crystal	symmetry	system	theory	remark	surface energy per unit area [J m⁻²]
TlCu4S3	P4/mmm, tetragonal	(102) surface plane	r²SCAN	-	0.26
Nb4MoMn	P4/mmm, tetragonal	(203) surface plane, spin polarization neglected	r²SCAN	-	2.79
Sr4BiNTe	I4mm, tetragonal	(107) surface plane	r2SCAN+rVV10	may be polar	0.77
Ba3SeO6	R-3, rhombohedral	(10-14) surface plane	r²SCAN	-	0.70
Ti4Cu2O	Fd-3m, cubic	(100) surface plane	r²SCAN	-	2.20
AgCu2SbTe4	I-42m, tetragonal	(114) surface plane	r2SCAN+rVV10	-	0.45
Pd2Cu5Ga	Pbam, orthorhombic	(041) surface plane	r²SCAN	-	1.46
Ca2ScO3	P-3m1, trigonal	(0001) surface plane	r2SCAN+rVV10	-	1.24
SrMo2O4(AsO4)2	P2_1/c, monoclinic	(102) surface plane	r2SCAN+rVV10	-	0.66
SmIrSb	Pnma	(210) surface	r²SCAN	-	1.13
CaBe2Ge2-type PrNi2As2	-	(112) surface plane, spin polarization neglected	r²SCAN	-	1.02
YCr(BO3)2	R-3	(10-14) surface	r2SCAN+U	-	1.04
K2AlF5	P4/mmm, tetragonal	(110) surface plane	r2SCAN+rVV10	-	0.49
Bi2Sb2Te3	R-3m, rhombohedral	(10-17) surface plane	r2SCAN+rVV10	-	0.43
ErCd4	Imma, orthorhombic	(011) surface plane	r²SCAN	-	0.75
ScNiIrSi3	I4/mmm, tetragonal	(110) surface plane, spin polarization neglected	r²SCAN	-	1.87
Sr3CaIr2O9	P-3m1, trigonal	(01-12) surface plane	r²SCAN	-	0.92
Mn6FeCo5	Immm, orthorhombic	(123) surface plane	r²SCAN	-	2.38
Y2AgZn16	R3m, rhombohedral	(01-12) surface plane	r²SCAN	-	1.27
Sc2GeTe4	C2/m, monoclinic	(100) surface plane	r2SCAN+rVV10	-	0.24
ZnSnAsP	Cc, monoclinic	(130) surface plane	r2SCAN+rVV10	-	0.89
CaNi2Ge2	I4/mmm, tetragonal	(103) surface plane, spin polarization neglected	r2SCAN+rVV10	-	1.26
ZnAl2Si	P4/mmm, tetragonal	(111) surface plane	r2SCAN+rVV10	-	0.83
Hf2CuGe2	C2/m, monoclinic	(20-1) surface plane	r²SCAN	-	1.47